Computed values

r²SCAN+rVV10 predicts that CaInP [P4/nmm] has a ΔEf of -0.88 eV per atom.

r²SCAN gives CePd₂Sn₃ [Pbcm] a ΔEf of -0.69 eV per atom.

r²SCAN+U gives K₂MoF₅ [C2/c] a ΔEf of -2.97 eV per atom.

r²SCAN gives monoclinic LaBO₃ a ΔEf of -3.33 eV per atom.

r²SCAN+U gives RbMnF4 [P21/c] a ΔEf of -2.97 eV per atom.

r²SCAN+rVV10 predicts that YCrB₄ [Pbam] (no spin) has a ΔEf of -0.68 eV per atom.

r²SCAN+U predicts that CaCu₂V₂O₈ [P-1] has a ΔEf of -2.08 eV per atom.

r²SCAN predicts that Sc₄Pd₇Ge₆ [Im-3m] has a ΔEf of -0.81 eV per atom.

r²SCAN+rVV10 predicts that ScNbN2 [P63/mmc] has a ΔEf of -1.96 eV per atom.

r²SCAN+rVV10 gives Sb₄SiS₈ [F-43m] a ΔEf of -0.36 eV per atom.

r²SCAN predicts that CaBe₂P₂ [P-3m1] has a ΔEf of -0.86 eV per atom.

r²SCAN predicts that Dy₂Mo₂O₇ [Fd-3m] has a ΔEf of -2.92 eV per atom.

r²SCAN predicts that K₂Ga₃ [I4/mmm] has a ΔEf of -0.23 eV per atom.

r²SCAN gives Mn₃FeAl₄ [P4/mmm] a ΔEf of -0.29 eV per atom.

r²SCAN predicts that SmYS₂ [R-3m] has a ΔEf of -2.29 eV per atom.

r²SCAN+U predicts that Ag5Cr2F12 [C2/m] has a ΔEf of -1.97 eV per atom.